| compound | space group | case | functional | result |
|---|---|---|---|---|
| MgCdPI | P3m1 | (0001) plane strained biaxially by -0.5% | PBEsol+D3(BJ) | energy relative to the unstrained cell 0.514 meV/atom; mean in-plane stress, positive in tension -0.609 GPa |
| Te2Ta2O9 | Fdd2 | - | DFT (PBEsol) | mean electron effective mass 0.91 m_e |